First-principles data

According to r2SCAN+rVV10, cubic Rb2TeCl6 (110) on tetragonal CuGaS2 (110) has an ideal work of separation (W_sep) of 0.300 J m-2, a shortest interatomic distance across the interface of 2.41 angstrom and a potential step due to the interface dipole of -1.05 eV. According to r2SCAN+rVV10, tetragonal Mn3Ga (112) on orthorhombic YAlO3 (110) (remark: this method failed a lab check: work of separation) has an ideal work of separation (W_sep) of 1.20 J m-2.